Calculated properties

1. BiSbOS₂ [Cm, monoclinic]: DFT-r2SCAN density 5.853 g/cm³, mean nearest-neighbour distance 2.343 Å, lattice constant a 11.15 Å, lattice parameter b 4.101 Å, c-axis length 10.41 Å, β (conventional cell) 101.6 degrees
2. PtAg5, (10-10) film, about 13 Å thick ({11-20} on the underlying hexagonal axes), with Au for the outermost Ag: DFT-r2SCAN density of states within about 0.2 eV of the Fermi energy 0.299 states/eV per atom
3. LaZnAl [P4/nmm, tetragonal], In_Al, site fraction 1/8: r2SCAN+SOC substitution energy 0.06 eV
4. NpAs₂(100) [P4/nmm, tetragonal], 9.8-Å-thick slab: PBEsol+SOC WF 3.92 eV
5. ThPbI6 [P-31c], Cl substituting for I, 1 in 24: SevenNet-0 (machine-learned potential) substitution energy -0.90 eV
6. K₂TlVSe₄ [I4̄2m, tetragonal]: DFT-HSE06 calculated energy band gap 2.19 eV
7. HfTa3N6 [P21/m], neutral Ta vacancy (site 3 of 3), 40-atom cell: DFT-HSE06 density of states within about 0.4 eV of the Fermi energy 0.097 states/eV per atom
8. Pt₂Cu₃(110) [P4₂/m, tetragonal], 8.2-Å-thick slab: LDA (VWN) (remark: doubtful: it includes the strain energy of another functional's geometry) E_surf 2.39 J/m2